DFT results

formula, symmetry, case, method, remark, γ_surf [J/m^2], measured
MnP-type PtSi, -, "(010) slab, 5.5 Å film", PW91, doubtful: it includes the strain energy of another functional's geometry, 1.47, -
zinc-blende CdSe, F-43m, "(110) slab, 8.8 Å film", GGA-PBE, -, 0.26, -
Al5P3As2, Imm2, "(100) surface, 5.9 Å film", r2SCAN meta-GGA, doubtful: it includes the strain energy of another functional's geometry, 1.02, -
HfNi2Si2, I4/mmm, "(100) slab, 3.7 Å film", GGA-PBEsol, -, 2.30, -
Bi-I, -, "(11-20) slab, 6.9 Å film", GGA-PBE, -, 0.38, "Bi (phase not stated): mean surface energy 0.55 J/m² (523 K, approximate value)"
Co2Si2TaTi, Pmn2_1, "(100) slab, 5.5 Å film", GGA-PBE, doubtful: it includes the strain energy of another functional's geometry, 2.75, -
FeB-type SiTi, Pnma, "(001) slab, 7.4 Å film", GGA-PBE, doubtful: it includes the strain energy of another functional's geometry, 2.52, -
C2Na2Pd, P-3m1, "(11-20) slab, 4.5 Å film", PET-OMat-S+D3(BJ) (machine-learned potential), -, 0.59, -
LaO3Y, P-3m1, "(11-20) slab, 5.6 Å film", GGA-PBE, doubtful: it includes the strain energy of another functional's geometry, 1.21, -
AgAl3Cu, P3m1, "(11-20) slab, 6.3 Å film", PET-MAD-S 1.6 (machine-learned potential), -, 1.02, -
CSi, P6_3/mmc, "(10-10) slab, 12.4 Å film", MACE-MPA-0 (machine-learned potential), -, 1.66, CSi (phase not stated): mean surface energy 2.8 J/m² (ceramic)
Al2CdHfO6, P-3m1, "(11-20) slab, 5.1 Å film", GGA-PBE, -, 0.82, -
Cd2O4Sn, Pbam, "(010) slab, 14.9 Å film", DFT-LDA, doubtful: it includes the strain energy of another functional's geometry, 1.18, -
wurtzite GaSb, P63mc, "(11-20) surface, 12.8 Å film", r2SCAN meta-GGA, -, 0.49, -
D022 Ga3Ta, -, "(100) slab, 5.8 Å film", PET-MAD-S 1.6 (machine-learned potential), -, 1.71, -
zinc-blende InP, F-43m, "(110) surface, 8.4 Å film", SevenNet-l3i5 (machine-learned potential), -, 0.57, "surface energy 0.86 J/m² (single crystal, (110) face, indentation bend fracture)"
anatase O2Ti, I4_1/amd, "(110) slab, 6.7 Å film", GGA-PBE, -, 1.20, "O2Ti (anatase, I41/amd): mean surface energy 0.7 J/m²"
PbFCl-type BaClF, -, "(100) slab, 11.1 Å film", rev-vdW-DF2, doubtful: it includes the strain energy of another functional's geometry, 0.57, -
zinc-blende BiIn, -, "(110) slab, 7.3 Å film", GGA-PBE, -, 0.27, -
MoN2Ta, P-3m1, "(10-10) slab, 7.5 Å film", GGA-PBEsol, -, 2.35, -
Heusler LiNi2Sn, -, "(110) slab, 8.5 Å film", DFT-LDA, doubtful: it includes the strain energy of another functional's geometry, 1.28, -
Al6CoIr5, Cmmm, "(010) slab, 6.4 Å film", GGA-PBE, -, 1.92, -
HfN3NbZr, I4mm, "(110) slab, 4.5 Å film", r2SCAN meta-GGA, doubtful: it includes the strain energy of another functional's geometry, 1.39, -
BaCa, Pm-3m, "(110) surface, 13.1 Å film", WC, -, 0.60, -